Calculated properties

## ordered ZnTa₀.₅Nb₁.₅N₄ (R3̄m)
DFT (LDA) results
theoretical E_gap: 0.00 eV

## Nb₂CN (P6̄m2), neutral point defect N_C, cell size N_atoms = 32
DFT-HSE06 results
near-Fermi-level density of states (DOS, window half-width ≈ 0.4 eV): 0.306 states/eV per atom